Simulation summary

Pb adatom on Fe(100); r2SCAN+rVV10 (remark: this method missed its lab check on metal adatoms); Ead, free-atom reference (negative for exothermic adsorption) -3.951 eV
tetragonal rutile tin dioxide, Sn-site Mn (MnSn), charge +1, spin 2, about C2v symmetry, nucleus: Sn with 6 O at 2.05 to 2.11 Å, 3.59 Å from the atom with the most spin, mean of 2 alike; DD-PBE0 on HSE06 geometries (remark: the isotropic part lacks core polarization); a_iso(¹¹⁹Sn) -15.4 MHz; axial component b of the tin-119 hyperfine tensor (A∥ = A_iso + 2b) -0.97 MHz
Zn-doped cubic BN (F-43m) with 1.56% of the B sites substituted (1.3×10²¹ cm⁻³), regularly spaced neutral dopants, constrained to the pristine r2SCAN cell, no SO coupling; LAK on r2SCAN geometries (remark: not checked against measurements; its carriers are neither clearly free nor bound); conduction-band shift ΔEc relative to the undoped crystal, aligned at the host cores 0.050 eV; Bloch character retained by the conduction band edge 98 %; percentage contribution of zinc to the conduction band minimum (CBM) 2.1 %; CBM spin splitting (minority − majority) 0.002 eV
amorphous In-Ga-O with In:Ga = 2:1, O atom (neighbours Ga at 1.95 Å (which has 4 O), In at 2.23 Å (6 O), In at 2.24 Å (5 O), In at 2.35 Å (6 O); 2.42 Å from the defect) at an O vacancy (charge 0; the missing O was bonded to 2 In and 1 Ga; nearest metals In at 1.9 Å, In at 2.1 Å, Ga at 2.2 Å, In at 3.6 Å and In at 3.6 Å), 1 eV smearing, energy calibration from the experimental ZnO peak position; r2SCAN with half a core hole (remark: such values missed their lab check; a learned potential made the glass; it may ionize in a larger cell); O K-edge absorption onset at a cross section of 0.25 Mb 531.03 eV; spectral centroid Ec of the oxygen K-edge absorption in the range 528 to 548 eV 538.15 eV; O K-edge XAS peak position (1st of 3 peaks) 533.5 eV; energy position of oxygen K-edge XANES peak 2 of 3 539.4 eV; photon energy at the 3rd of 3 O K-edge absorption maxima 545.7 eV
isolated Cl atom adsorbed on bare α-SiO2(0001) terminated by Si–O–Si siloxane bridges; DFT-PBEsol (remark: not checked against measurements); Ead, free-atom reference (negative for exothermic adsorption) -0.180 eV
a single Al adatom on bare GaAs(110); r2SCAN+rVV10; minimum adatom–Ga distance in the ground-state adsorption geometry 2.63 Å; adsorption height at the most stable site, measured from the clean surface's topmost atom 1.05 Å; Bader charge in the most favourable adsorption site 0.81 e; magnitude of the adatom's Hirshfeld magnetic moment (spin only) at the lowest-energy site 0.44 Bohr magnetons
RuCl4 adsorbed on Ru(0001) precovered with 11.8 H per nm², 1.02 nm² cell; r2SCAN+rVV10//rev-vdW-DF2 (remark: the same calculation in rev-vdW-DF2 missed its lab check on clean surfaces; may be bound too weakly, as this method favours another spin); ΔE_ads (negative for stable adsorption) -4.45 eV
Si2Cl6(ads) → SiCl2SiCl3(ads) + Cl(ads) on MoSi2(112) (tetragonal, Si termination, I precoverage 4.8 nm⁻²), periodic surface cell of 1.24 square nanometres; harmonic transition-state theory on rev-vdW-DF2 (remark: this method missed its lab check on clean surfaces' barriers; the barrier may be too high, as the path starts above the reactants' lowest state; the surface itself rearranges; the layer rearranges into a higher form than its reference, and a lower one may exist; may be too fast, as any rise to the separated fragments isn't counted); log₁₀ of the forward rate constant kf (s⁻¹) at 200 °C -8.2; log₁₀ of the forward rate constant kf (s⁻¹) at 300 °C -4.7; log₁₀ of the forward rate constant kf (s⁻¹) at 400 °C -2.3; base-10 logarithm of the reaction probability per incident gas molecule at 300 °C, if not blocked by the layer -18.7